First-principles data

Formula  Symmetry  Method  Average volume per atom [A^3/atom]
Ta$_{2}$RbPSe$_{2}$  P6$_{3}$/mmc  r²SCAN+rVV10  20.4